CdSO3 [Pnma, #62] | HSE06 | computed band gap 4.69 eV
ZrVF6 (zirconium vanadium fluoride) [Fm-3m, #225] | HSE06 | computed band gap 3.20 eV